DFT results

a-HfO₂ with an areal OH density of 6.7 nm⁻², recoil ejection of OH from the surface, individual trajectory after a 8.147 eV surface-normal kick toward the vacuum on OH as a whole, linked to the slab by 2 O–Hf bonds, its O located 1.41 Å below the uppermost atom, 1.19 nm² cell at 0 K
functional: r²SCAN molecular dynamics
remark: a learned potential made the glass
normal component of the OH kinetic energy after 5.73 fs: 7.02 eV
normal component of the OH kinetic energy after 12.15 fs: 5.15 eV
normal component of the OH kinetic energy after 18.32 fs: 3.91 eV
normal component of the OH kinetic energy after 26.68 fs: 2.86 eV
normal component of the OH kinetic energy after 37.16 fs: 2.01 eV
normal component of the OH kinetic energy after 47.66 fs: 1.67 eV